Q: What does r2SCAN give for Y12Co5Bi intermetallic [Immm]?
A: The shear modulus is 31 GPa and the Young's modulus is 79 GPa.

Task: estimate the r2SCAN+rVV10 result for Pr2BeSb4 [P-4m2].
Answer: shear modulus 36 GPa and Young's modulus 92 GPa

Q: What does r2SCAN+rVV10 give for NiBi3 intermetallic [Im-3]?
A: The shear modulus is 28 GPa and the Young's modulus is 75 GPa.

Task: estimate the r2SCAN result for SrAs2S4 [P1].
Answer: shear modulus 10 GPa and Young's modulus 25 GPa

Q: What does r2SCAN give for Ni4CuZn3 intermetallic [P4/mmm]?
A: The shear modulus is 57 GPa and the Young's modulus is 155 GPa.

Q: What does r2SCAN+rVV10 give for CaZnBi2 [I4/mmm]?
A: The shear modulus is 20 GPa and the Young's modulus is 52 GPa.

Task: estimate the r2SCAN result for ordered In0.5Ga0.5N [Pna2_1].
Answer: shear modulus 80 GPa and Young's modulus 208 GPa

Task: estimate the r2SCAN result for Zr2SiAsPo2 [P-4m2].
Answer: shear modulus 23 GPa and Young's modulus 58 GPa

Task: estimate the r2SCAN result for Nd2Mo3O12 (neodymium molybdenum oxide) [Pbcn].
Answer: shear modulus 12 GPa and Young's modulus 32 GPa

Q: What does r2SCAN give for Ca3SiO4Cl2 [P2_1/c]?
A: The shear modulus is 30 GPa and the Young's modulus is 74 GPa.

Q: What does r2SCAN give for Sc2NiSi (scandium nickel silicide) [Amm2]?
A: The shear modulus is 50 GPa and the Young's modulus is 129 GPa.

Q: What does r2SCAN give for Ba2Cd2(PO4)2(TeO3) [P2_1/c]?
A: The shear modulus is 20 GPa and the Young's modulus is 54 GPa.

Q: What does r2SCAN give for LuTiTaO6 (lutetium titanium tantalum oxide) [P2_1/c]?
A: The shear modulus is 79 GPa and the Young's modulus is 205 GPa.

Task: estimate the r2SCAN result for TiOsCu intermetallic [P6_3/mmc].
Answer: shear modulus 108 GPa and Young's modulus 281 GPa

Task: estimate the r2SCAN result for Sn7Ge16WO48 [C2].
Answer: shear modulus 48 GPa and Young's modulus 119 GPa

Q: What does r2SCAN give for MgZr3N (magnesium zirconium nitride) [Pmn2_1]?
A: The shear modulus is 53 GPa and the Young's modulus is 137 GPa.

Q: What does r2SCAN give for Zr3Cu4Si2 (zirconium copper silicide) [P-62m]?
A: The shear modulus is 84 GPa and the Young's modulus is 213 GPa.

Task: estimate the r2SCAN+rVV10 result for NbPdTe2 (niobium palladium telluride) [P2_1/c].
Answer: shear modulus 18 GPa and Young's modulus 47 GPa

Task: estimate the PBEsol result for In5Bi [R32].
Answer: shear modulus 3 GPa and Young's modulus 9 GPa

Q: What does r2SCAN give for Ca3Au intermetallic [Pnma]?
A: The shear modulus is 11 GPa and the Young's modulus is 28 GPa.

Q: What does r2SCAN give for calcium azide (Ca(N3)2) [Fddd]?
A: The shear modulus is 26 GPa and the Young's modulus is 67 GPa.

Q: What does r2SCAN give for Bi2(SeO3)2(SeO4) [C2/c]?
A: The shear modulus is 22 GPa and the Young's modulus is 55 GPa.

Q: What does r2SCAN give for SmY15O24 (samarium yttrium oxide) [C2]?
A: The shear modulus is 65 GPa and the Young's modulus is 171 GPa.

Task: estimate the r2SCAN result for yavapaiite-type BaGe(PO4)2.
Answer: shear modulus 54 GPa and Young's modulus 133 GPa